{"compound": "bare Ru(0001)", "system": "reaction Ru(EtCp)(dmpd) → C14H19Ru* + H* (by C-H scission; Ru(EtCp)(dmpd) = (2,4-dimethylpentadienyl)(ethylcyclopentadienyl)ruthenium) at a full inhibitor layer of pyridine (bound by pyridine → pyridine*; 2.5 per nm²), 1.57 nm² cell", "method": "rev-vdW-DF2//r2SCAN+rVV10", "remark": "not checked against measurements", "transition-state energy referenced to the reactants at infinite separation [eV]": 1.27, "activation barrier from the adsorbed state [eV]": 2.02, "shift of the transition-state energy by the inhibitor, inhibited less uninhibited surface, each at its best site [eV]": 2.44, "reaction energy from the separated reactants to the adsorbed products [eV]": 0.78}